Computed values

At the DFT-LDA level, Ba2PbSnF8 (space group P4mm) shows a volume of 16.1 Å3/atom. According to HSE06@PBE, Cd₂ZnSSe₂ (space group Cm) (+1% biaxial strain parallel to (100)) (remark: doubtful: the k-mesh, or the interpolation on it, may be too coarse) has a computed bandgap of 1.61 eV. According to PBE+D3(BJ), TaMoS₄ (space group P6̄m2) has a volume of 18.0 Å3/atom. According to DFT (PBEsol), YInAlN₃ (space group Imm2) has an orientationally averaged effective hole mass (harmonic average) of 0.460 m_e. According to DFT (PBE), hexagonal silver(I) oxide (space group P3̄m1) (+2% uniaxial strain parallel to [112̄0]) has a lattice parameter a of 3.200 Å, a c of 4.948 Å, a ρ of 8.662 g/cm³, a nearest-neighbor distance averaged over all atoms of 2.338 Å, a shortest Ag–neighbor distance in the first coordination shell of 2.338 Å and a maximum distance from Ag to its first-shell neighbors of 2.347 Å. As measured, Ag2O (anti-CdI2 type, P-3m1) has a = 3.072, c = 4.941 Å (high-temperature/high-pressure form). As measured, unstrained Ag2O (Pn-3m) has a density of 7.14 g/cm³ (298 K). At the PBE+D3(BJ) level, WMoS₂Se₂ (space group P3m1) (+2% biaxial strain parallel to (0001), zero out-of-plane strain) shows a strain energy of 11.63 meV/atom and a mean in-plane normal stress in the tension-positive convention of 4.828 GPa. At the HSE06@PBE level, CdMgGa₄O₈ (space group F4̄3m) (-1% biaxial strain parallel to (001)) shows a computed bandgap of 3.90 eV. According to SevenNet-0 (machine-learned potential), LaYCo4P4 (space group C2/m) (+1% biaxial strain in the (001) plane) has a volume of 14.9 Å3/atom. According to EAM (force field), CoAg₂Al (space group P3m1) (remark: without LO-TO splitting) has a highest optical phonon frequency at Γ of 274 cm^-1. According to PW91, HfTiN2 (space group P-3m1) (on the lattice of HfMoN2) has an electronic DOS g(E_F) of 0.562 states/eV per atom and a ⟨v_F⟩ of 4.044 10⁵ m/s. According to DFT (PBEsol), Th₃Si₂ (space group P4/mbm) (-1% biaxial strain parallel to (100)) has a lowest optical-branch frequency at the BZ center (negative for an imaginary mode) of 64.94 cm^-1. According to DFT (PBEsol), In₂GaAlO₆ (space group P6̄m2) (uniaxially strained by +2.25% along [0001], zero transverse strain) has a computed bandgap of 1.63 eV.